TPSS gives B4NP2As in P3m1 (at 10 GPa) a volume of 10.3 Å³ per atom.